According to B2GP-PLYP-D3(BJ)//ωB97X-D3(BJ), gaseous NbI3⁻ (quartet, anion of: niobium triiodide) (remark: the doublet is spin-contaminated, so the true gap may differ much) has an electronic energy of the doublet relative to the quartet of 0.57 eV. According to PBE0-D3(BJ)//ωB97X-D3(BJ), gaseous ReO(OMe)⁺ (quartet, cation of: methoxooxorhenium) (remark: the doublet is spin-contaminated, so the true gap may differ much) has an electronic energy of the doublet relative to the quartet of 0.56 eV.